gaseous SiF(NH2)3, name: triaminofluorosilane by ωB97X-D3(BJ) -> Hirshfeld charge on the Si atom 0.50 e, Hirshfeld charge on the F atom -0.22 e, least positive Hirshfeld charge on one amido ligand -0.10 e, most positive Hirshfeld charge on one amido ligand -0.08 e
gaseous Si(O)Me2, name: dimethyloxosilicon by ωB97X-D3(BJ) -> Hirshfeld charge on the Si atom 0.54 e, Hirshfeld charge on the O atom -0.49 e, Hirshfeld charge on each methyl ligand -0.03 e